Calculated properties

compound  space group  theory  result
Ge6 Mn6 Tm1  P6/mmm, No. 191  r2SCAN  interband contribution to ε_2 at 0.5 eV 57; interband contribution to ε_2 at 0.75 eV 32; interband contribution to ε_2 at 1 eV 33; interband contribution to ε_2 at 1.25 eV 30; interband contribution to ε_2 at 1.5 eV 28; interband contribution to ε_2 at 2 eV 25
Ga3 La1 Rh1  Cmcm, No. 63  r2SCAN  interband contribution to ε_2 at 0.5 eV 41; interband contribution to ε_2 at 0.75 eV 52; interband contribution to ε_2 at 1 eV 35; interband contribution to ε_2 at 1.25 eV 26; interband contribution to ε_2 at 1.5 eV 24; interband contribution to ε_2 at 2 eV 18
Mg4Pt15Al  P4/mmm  r2SCAN  interband contribution to ε_2 at 0.5 eV 51; interband contribution to ε_2 at 0.75 eV 35; interband contribution to ε_2 at 1 eV 32; interband contribution to ε_2 at 1.25 eV 34; interband contribution to ε_2 at 1.5 eV 31; interband contribution to ε_2 at 2 eV 28
Ga1 Si2 Sr2  C2/m, No. 12  r2SCAN  interband contribution to ε_2 at 3 eV 13; interband contribution to ε_2 at 5 eV 7.0
Mg1 Ni2 Ti1  P4/mmm, No. 123  r2SCAN  interband contribution to ε_2 at 3 eV 15; interband contribution to ε_2 at 5 eV 6.1
Rh5CuIn6  P2/m  r2SCAN  interband contribution to ε_2 at 3 eV 9.3; interband contribution to ε_2 at 5 eV 10
Ca2 Ga3 Pt4 Zn1  P-4m2, No. 115  r2SCAN  interband contribution to ε_2 at 3 eV 7.6; interband contribution to ε_2 at 5 eV 6.0
Ca2Zn7Al  P-4m2  r2SCAN  interband contribution to ε_2 at 0.5 eV 64; interband contribution to ε_2 at 0.75 eV 37; interband contribution to ε_2 at 1 eV 21; interband contribution to ε_2 at 1.25 eV 17; interband contribution to ε_2 at 1.5 eV 17; interband contribution to ε_2 at 2 eV 14
Al1 Zr2  I4/mcm, No. 140  r2SCAN  interband contribution to ε_2 at 3 eV 10; interband contribution to ε_2 at 5 eV 7.9
Cu1 Hf1 Sc1 Zr1  P4mm, No. 99  r2SCAN  interband contribution to ε_2 at 0.5 eV 60; interband contribution to ε_2 at 0.75 eV 58; interband contribution to ε_2 at 1 eV 44; interband contribution to ε_2 at 1.25 eV 35; interband contribution to ε_2 at 1.5 eV 26; interband contribution to ε_2 at 2 eV 16
Al5 Sc4 Zn2  P2/m, No. 10  r2SCAN  interband contribution to ε_2 at 3 eV 12; interband contribution to ε_2 at 5 eV 10
Mn2FeIr  I-4m2  r2SCAN  interband contribution to ε_2 at 3 eV 22; interband contribution to ε_2 at 5 eV 8.3
Mg1 Sn1 Y2  P4/mmm, No. 123  r2SCAN  interband contribution to ε_2 at 0.5 eV 21; interband contribution to ε_2 at 0.75 eV 22; interband contribution to ε_2 at 1 eV 23; interband contribution to ε_2 at 1.25 eV 20; interband contribution to ε_2 at 1.5 eV 18; interband contribution to ε_2 at 2 eV 16
BaCaPt2Sn4  Amm2  r2SCAN  interband contribution to ε_2 at 3 eV 13; interband contribution to ε_2 at 5 eV 6.8
Pt3Al  P4/mbm  r2SCAN  interband contribution to ε_2 at 3 eV 16; interband contribution to ε_2 at 5 eV 6.7
Zr2Rh2In  P4/mbm  r2SCAN  interband contribution to ε_2 at 0.5 eV 81; interband contribution to ε_2 at 0.75 eV 58; interband contribution to ε_2 at 1 eV 48; interband contribution to ε_2 at 1.25 eV 34; interband contribution to ε_2 at 1.5 eV 19; interband contribution to ε_2 at 2 eV 21
ScTaAl  P4/nmm  r2SCAN  interband contribution to ε_2 at 0.5 eV 50; interband contribution to ε_2 at 0.75 eV 36; interband contribution to ε_2 at 1 eV 37; interband contribution to ε_2 at 1.25 eV 27; interband contribution to ε_2 at 1.5 eV 29; interband contribution to ε_2 at 2 eV 18
Ca1 Ga5 Pd1  P4/mmm, No. 123  r2SCAN  interband contribution to ε_2 at 3 eV 13; interband contribution to ε_2 at 5 eV 5.4
Ge2 La1 Pd2  P4/nmm, No. 129  r2SCAN  interband contribution to ε_2 at 3 eV 6.6; interband contribution to ε_2 at 5 eV 7.8
Nb2PdAl3  P63/mmc  r2SCAN  interband contribution to ε_2 at 3 eV 13; interband contribution to ε_2 at 5 eV 8.6
Au2 Bi1 Si1  R-3m, No. 166  r2SCAN  interband contribution to ε_2 at 3 eV 11; interband contribution to ε_2 at 5 eV 3.5
Ba1 Bi4 Sr5  C2/m, No. 12  r²SCAN+rVV10  interband contribution to ε_2 at 3 eV 12; interband contribution to ε_2 at 5 eV 7.1
Au2 Ga1 Zn3  Pmc21, No. 26  r2SCAN  interband contribution to ε_2 at 3 eV 10; interband contribution to ε_2 at 5 eV 3.5
Bi2 Cu2 O4 S2 Sc1  I4/mmm, No. 139  r²SCAN+rVV10  interband contribution to ε_2 at 3 eV 2.0; interband contribution to ε_2 at 5 eV 6.1